Simulation summary

| crystal | method | result |
|---|---|---|
| Ta(CH₃OH)(NH) adsorbed on (101̄1)-oriented ε-TaN terminated by nitrogen atoms | rev-vdW-DF2 | O-H bond length within the adsorbate 1.00 Å; Ta-N bond length within the adsorbate 2.01 Å; N-H bond length within the adsorbate 1.03 Å |
| Mo(NH)(OH) adsorbed on the Mo/N-terminated (001) surface of β-Mo₂N | rev-vdW-DF2 | O-H bond length within the adsorbate 0.97 Å |